Calculated properties

TiTaSi2 in R-3m, No. 166; DFT (r2SCAN); computed bandgap energy: 0.0 eV
GaAlAs2 in P3m1, at 8 GPa; GW (G0W0@PBE); computed bandgap energy: 1.7 eV
strontium nitride hydride in R-3m, No. 166, [11-20] axis strained uniaxially by +2.4%; PBE+D4; computed bandgap energy: 1.8 eV
zinc-blende ZnS, ε_biax = -3% in the (001) plane; hybrid DFT (HSE06); computed bandgap energy: 3.5 eV; vs experimental value: unstrained ZnS (sphalerite, F-43m): band gap = 3.6 eV